Calculated properties

* W5MoIr5Cu [Pm], Re substituting for W (site 5 of 5), 1 in 10: HSE06 hybrid DFT density of states within about 0.4 eV of the Fermi level 0.430 states/eV per atom
* SrMoF6 [P312]: HSE06 hybrid DFT calculated gap between filled and empty levels 2.277 eV, largest spin moment on one atom 1.288 μB
* In3Sc2 [P4/m], (100) surface, 10.6 Å film: HSE06 hybrid DFT work function 3.8 eV
* orthorhombic calcium hafnate, N_O defect (next to 2 Ca and 2 Hf), 1 in 24: HISS (remark: doubtful) calculated widest gap near the Fermi level 3.492 eV
* CdHg2Zn2Se5 [R3m], (11-20) surface, 6.3 Å film: PET-MAD-S 1.6 (machine-learned potential) surface energy 0.3 J/m2
* dimagnesium carbide (Mg2C) [Fm-3m], Rh_Mg defect, 3.85% Rh: r2SCAN meta-GGA (remark: doubtful: the cell's symmetry or starting geometry may have kept it from a lower structure) lattice constant a 5.417 Å, mean distance from the doped site to its 4 nearest neighbours 2.395 Å, change in volume per atom -0.320 %
* Cu2InAlSe4 [I-42m], (100) surface, 14.2 Å film: HSE12 calculated smallest direct gap 1.600 eV
* KHO [P21/c], (010) surface, 3.9 Å film: DFT (PBEsol) electron affinity 1.1 eV
* InTi2N [R-3m], (11-20) surface, 6.1 Å film: DFT (PBEsol) surface energy 2.0 J/m2
* Ra2IrNiO6 [Fm-3m]: r2SCAN meta-GGA lattice constant a 8.160 Å
* ordered TiTa2.5Nb0.5 [I4/mmm], neutral Nb_Ti defect, 32-atom cell, from the pure elements: r2SCAN meta-GGA formation energy -0.3 eV
* Pb3SnLi2Cl10 [P1]: MACE-MPA-0 (machine-learned potential) (remark: doubtful: it relaxed to a cell whose proportions differ from the given one's by over 8%) shear modulus (Hill average) 5.04 GPa, Young's modulus (Hill average) 13.67 GPa, highest zone-centre vibration of the computed cell 306.7 cm⁻¹, energy of mixing from LiSn2Cl5 and LiPb2Cl5 in the P1 structure 0.230 meV/atom, Poisson's ratio (Hill average) 0.357, longitudinal speed of sound in a polycrystal 2.468 km/s